transition-state theory on r2SCAN+rVV10 (no better than guessing on published processes) predicts that the initial uptake of Mo(CO)6 after the inhibitor 1-octanethiol (100 Pa; a full layer wherever it stays) on bare Mo(110) versus amorphous SiO2 with 4.1 OH per nm² (precursor at 10 Pa) (remark: this method missed its lab check on sticking probabilities; first steps on ideal surfaces, not a film's selectivity; one patch of a glass that a learned potential made; the slab has a lower form; this approach missed its lab check on selectivity; uptake on Mo(110) is rough) has a log10 of the uptake rate on Mo(110) over that on SiO2 (150 °C) of -31.0, a log10 of the uptake rate on Mo(110) over that on SiO2 (250 °C) of -25.7 and a log10 of the uptake rate on Mo(110) over that on SiO2 (350 °C) of -22.1.